First-principles data

HISS run on monoclinic HfO2, La substituting for Hf, net spin 2 μB at charge +1 and 1 μB at charge 0 (remark: the same atoms are lower as another defect; such values missed their lab check) finished: effective phonon energy (charge +1, along the +1/0 configuration coordinate) = 32 meV, relaxation energy (charge 0, from the geometry of charge +1) = 1.46 eV, Huang Rhys factor (charge 0, from the geometry of charge +1) = 39, effective phonon energy (charge 0, along the +1/0 configuration coordinate) = 33 meV, emission width at 0 K (electron capture at charge +1) = 0.60 eV
r2SCAN run on quartz (SiO2) [P3_221, No. 154], P substituting for O, net spin 1 μB at charge +4 and 0 μB at charge +3, in a metastable form at charge +4 (remark: it has rearranged away from the named sites; one charge is never the lowest (negative U); an unsure charge correction; one vibration describes it poorly; one charge would lose its carrier to a band; such values missed their lab check) finished: effective phonon energy (charge +4, along the +4/+3 configuration coordinate) = 43 meV, Huang Rhys factor (charge +3, from the geometry of charge +4) = 79, effective phonon energy (charge +3, along the +4/+3 configuration coordinate) = 33 meV, emission width at 0 K (electron capture at charge +4) = 0.48 eV
DD-r²SCAN run on β-Si3N4 [P6_3/m, No. 176], antisite N on the Si sublattice, net spin 1 μB at charge +2 and 0 μB at charge +1 (remark: a lower electronic state was found; one vibration describes it poorly; such values missed their lab check) finished: effective phonon energy (charge +2, along the +2/+1 configuration coordinate) = 48 meV, Huang Rhys factor (charge +1, from the geometry of charge +2) = 20, effective phonon energy (charge +1, along the +2/+1 configuration coordinate) = 63 meV, emission width at 0 K (electron capture at charge +2) = 0.41 eV
DD-r²SCAN run on bixbyite In2O3, Cu substituting for In, on the In site with 6 O neighbours at a mean 2.18 Å, net spin 3 μB at charge +1 and 2 μB at charge 0 (remark: the spin is unsure; such values missed their lab check) finished: effective phonon energy (charge +1, along the +1/0 configuration coordinate) = 26 meV, relaxation energy (charge 0, from the geometry of charge +1) = 1.18 eV, Huang Rhys factor (charge 0, from the geometry of charge +1) = 33, effective phonon energy (charge 0, along the +1/0 configuration coordinate) = 32 meV, emission width at 0 K (electron capture at charge +1) = 0.48 eV
r2SCAN run on ordered Hf0.5Zr0.5O2 [Pc, No. 7], Y substituting for Hf, net spin 2 μB at charge +1 and 1 μB at charge 0, in a metastable form at charge 0 (remark: the same atoms are lower as another defect; one charge would lose its carrier to a band; such values missed their lab check) finished: effective phonon energy (charge +1, along the +1/0 configuration coordinate) = 22 meV, relaxation energy (charge 0, from the geometry of charge +1) = 0.78 eV, Huang Rhys factor (charge 0, from the geometry of charge +1) = 20, effective phonon energy (charge 0, along the +1/0 configuration coordinate) = 29 meV, emission width at 0 K (electron capture at charge +1) = 0.42 eV
r2SCAN run on hexagonal La2O3, La vacancy defect, net spin 1 μB at charge -2 and 0 μB at charge -3 (remark: one charge is never the lowest (negative U); such values missed their lab check) finished: effective phonon energy (charge -2, along the -2/-3 configuration coordinate) = 19 meV, relaxation energy (charge -3, from the geometry of charge -2) = 1.22 eV, Huang Rhys factor (charge -3, from the geometry of charge -2) = 42, effective phonon energy (charge -3, along the -2/-3 configuration coordinate) = 24 meV, emission width at 0 K (electron capture at charge -2) = 0.53 eV
r2SCAN run on InGaZnO4 [P2/m, No. 10], S substituting for O, with its cations ordered, on the O site with 2 Ga + 2 Zn neighbours at a mean 2.03 Å, net spin 0 μB at charge +2 and 1 μB at charge +1, in a metastable form at charge +2 (remark: one charge is never the lowest (negative U); one charge would lose its carrier to a band; one vibration describes it poorly; such values missed their lab check) finished: effective phonon energy (charge +2, along the +2/+1 configuration coordinate) = 31 meV, effective phonon energy (charge +1, along the +2/+1 configuration coordinate) = 21 meV
HSE06 run on monoclinic ZrO2 [P21/c], interstitial F, net spin 2 μB at charge +1 and 1 μB at charge 0, in a metastable form at charge 0 (remark: the same atoms are lower as another defect; such values missed their lab check) finished: effective phonon energy (charge +1, along the +1/0 configuration coordinate) = 33 meV, relaxation energy (charge 0, from the geometry of charge +1) = 1.54 eV, Huang Rhys factor (charge 0, from the geometry of charge +1) = 40, effective phonon energy (charge 0, along the +1/0 configuration coordinate) = 35 meV, emission width at 0 K (electron capture at charge +1) = 0.57 eV
r2SCAN run on α-GaN, interstitial O atom, net spin 1 μB at charge +1 and 0 μB at charge 0 (remark: the same atoms are lower as another defect; such values missed their lab check) finished: effective phonon energy (charge +1, along the +1/0 configuration coordinate) = 28 meV, relaxation energy (charge 0, from the geometry of charge +1) = 0.88 eV, Huang Rhys factor (charge 0, from the geometry of charge +1) = 24, effective phonon energy (charge 0, along the +1/0 configuration coordinate) = 33 meV, emission width at 0 K (electron capture at charge +1) = 0.32 eV
HSE06 run on cubic InP [F-43m, No. 216], P vacancy defect, net spin 1 μB at charge +2 and 0 μB at charge +1 (remark: one charge is never the lowest (negative U); one vibration describes it poorly; such values missed their lab check) finished: effective phonon energy (charge +2, along the +2/+1 configuration coordinate) = 6 meV, Huang Rhys factor (charge +1, from the geometry of charge +2) = 67, effective phonon energy (charge +1, along the +2/+1 configuration coordinate) = 9 meV, emission width at 0 K (electron capture at charge +2) = 0.14 eV
HSE06 run on diamond-cubic Ge [Fd-3m, No. 227], substitutional S dopant, net spin 1 μB at charge +1 and 0 μB at charge 0 (remark: it has rearranged away from the named sites; one vibration describes it poorly; such values missed their lab check) finished: effective phonon energy (charge +1, along the +1/0 configuration coordinate) = 16 meV, Huang Rhys factor (charge 0, from the geometry of charge +1) = 9.4, effective phonon energy (charge 0, along the +1/0 configuration coordinate) = 15 meV